DFT results

[DFT-r2SCAN] Sr6CdSn(BO3)6 (R-3): rms displacement along one axis at 298 K (Sr) = 0.089 Å, rms displacement along one axis at 298 K (Cd) = 0.084 Å, rms displacement along one axis at 298 K (Sn) = 0.065 Å, rms displacement along one axis at 298 K (B) = 0.080 Å, rms displacement along one axis at 298 K (O) = 0.094 Å